Simulation summary

[HSE06 on r2SCAN geometries] amorphous InGaZnO4 generated with a cooling rate of 270 K/ps, O atom (bonded to 1 In and 2 Ga; 3.38 Å from the defect) at interstitial H (charge -1; as a hydroxyl; nearest metals Ga at 2.3 Å, Ga at 2.8 Å, In at 3.3 Å, In at 3.3 Å and In at 3.6 Å) (remark: such values missed their lab check; a learned potential made the glass; metals trap two of the electrons, and in HSE06 such forms are almost never as stable as charge +1): quadrupole coupling C_Q of ¹⁷O = 6.21 MHz